NiAsS3, sheet, on the lattice of NiPS3 by DFT-PBE → mean distance to the closest neighbouring atom 2.286 angstrom, thickness t measured between outermost atomic centres 2.928 angstrom, ⟨d⟩ from the As site to its 4 NNs 2.335 angstrom
BaPbZr2O6 (Pmm2), -3.6% uniaxial strain along [100], other dimensions held by DFT-PBE → mean distance to the closest neighbouring atom 2.173 angstrom, distance from oxygen to the closest atom in its first coordination shell 2.007 angstrom, maximum first-shell bond length around oxygen 2.251 angstrom